DFT results

With r2SCAN, we obtain for the As primary knock-on atom (PKA) in cubic gallium arsenide GaAs in F4̄3m (bonded to 4 Ga, 144-atom cell at 0 K, kicked about 3° off [111], 68° from pointing at a bonded neighbour, on a line that passes 2.1 Å from the Ga atom 4.2 Å ahead, one trajectory after a recoil of 11.9 eV) (remark: not checked against measurements) an excess energy of the relaxed damaged cell over the undamaged cell of 6.80 eV.